[r2SCAN] Y6P3TeSe2 (C2/m): Y 4d projected DOS at the Fermi level (states/eV per Y atom) = 0.58, P 3p projected DOS at the Fermi level (states/eV per P atom) = 0.064, Te 5s projected DOS at the Fermi level (states/eV per Te atom) = 0.003, Te 5p projected DOS at the Fermi level (states/eV per Te atom) = 0.086, Se 4p projected DOS at the Fermi level (states/eV per Se atom) = 0.077